Simulation summary

[ωB97M-V//ωB97X-D3(BJ)] gas-phase dissociation Sc(OH)(OEt)2⁻ → Sc(OEt)2 + OH⁻ (remark: not checked against measurements): 0 K dissociation energy = 3.87 eV
[ωB97M-V//ωB97X-D3(BJ)] gas-phase dissociation PtHMe(cod)⁻ → PtH(cod)⁻ (rearranged) + CH3, cod: 1,5-cyclooctadiene (remark: not checked against measurements; the ion is at best metastable; a dipole-bound anion wouldn't show in this basis): 0 K dissociation energy = 1.87 eV